Computed values

DFT-r2SCAN run on RbC₂O₄F (P4/mbm) finished: enthalpy of formation = -1.70 eV/atom
DFT-r2SCAN run on Cs2SrSn4 (P21/m) finished: enthalpy of formation = -0.49 eV/atom
DFT-PBE run on BaMg₂P₂ (P3̄m1) finished: enthalpy of formation = -0.97 eV/atom
DFT-PBE run on Cs₃CoI₅ (P6₃) finished: enthalpy of formation = -1.09 eV/atom
r2SCAN+rVV10 run on Y₂CoBr₂ (P2₁/m) finished: enthalpy of formation = -1.18 eV/atom
DFT-r2SCAN run on Na₂CuO₂ (Immm) finished: enthalpy of formation = -1.11 eV/atom
DFT-r2SCAN run on LiYPb (P6₃mc) finished: enthalpy of formation = -0.67 eV/atom
DFT-r2SCAN run on RhPdCd2 (Fm-3m) finished: enthalpy of formation = -0.32 eV/atom